Calculated properties

K2NaTlF6 [Fm-3m], electrons by HSE06+SOC -> S at carrier concentration 1e+18 cm⁻³ and T = 600 K -542 μV K⁻¹, S at carrier concentration 1e+19 cm⁻³ and T = 600 K -345 μV K⁻¹, S at carrier concentration 1e+20 cm⁻³ and T = 600 K -162 μV K⁻¹, S at carrier concentration 1e+21 cm⁻³ and T = 600 K -45 μV K⁻¹
AgAlTeS [I212121], holes by r2SCAN+SOC -> S at carrier concentration 1e+18 cm⁻³ and T = 600 K 636 μV K⁻¹, S at carrier concentration 1e+19 cm⁻³ and T = 600 K 441 μV K⁻¹, S at carrier concentration 1e+20 cm⁻³ and T = 600 K 266 μV K⁻¹, S at carrier concentration 1e+21 cm⁻³ and T = 600 K 137 μV K⁻¹
Y2Cu(SO4)2(TeO3)2 [P-1] by HSE06 -> clamped-ion dielectric permittivity ε(∞) 3.29, RI 1.82, linear birefringence 0.115, electronic zero-frequency reflectivity R(0) 0.084, electronic polarizability 29.0 Å³ per formula unit
RbNaS [P4/nmm] by r2SCAN+rVV10 -> vibrational free energy at 50 K 25 meV per atom, vibrational free energy at 100 K 20 meV per atom, vibrational free energy at 200 K -3 meV per atom, vibrational free energy at 298 K -38 meV per atom, vibrational free energy at 600 K -187 meV per atom, vibrational free energy at 1000 K -445 meV per atom